Calculated properties

[r2SCAN+U] CoSO4 (Cmcm): shear elastic modulus = 44 GPa, Young modulus = 111 GPa
[r2SCAN+rVV10] cubic SrSn3Se4 (Pm-3m, No. 221): heat of formation = -0.92 eV/atom